Calculated properties

Crystal, Symmetry, System, Theory, Remark, Result
Ag4BrCl2I, Ama2, -, r2SCAN0, doubtful: it includes the strain energy of another functional's geometry, energy relative to the I-4 ordering 6.988 meV per atom
CrGe6NbTa4, P2/m, -, PBEsol, -, density of states within about 0.4 eV of the Fermi energy 0.647 states/eV per atom; degree of spin polarisation around E_F 8.29 %; Hill shear modulus 52.06 GPa; Hill-averaged Young's modulus 139.7 GPa; largest single-site spin moment (m_max) 2.594 μ_B; Poisson's ratio (Hill) 0.342
C2Sn2TiZr3, P3m1, -, r2SCAN, -, unit-cell edge length a 3.326 Å; cell parameter along the c axis 14.43 Å; density 7.002 g/cm³; average distance from each atom to its closest neighbor 2.456 Å; minimum first-shell coordination distance d_min of Ti 2.188 Å; maximum first-shell bond length around titanium 2.188 Å
MoPt5Cu4, P4/mmm, +1% biaxial strain in the (001) plane, LDA, -, theoretical bandgap energy 0.0 eV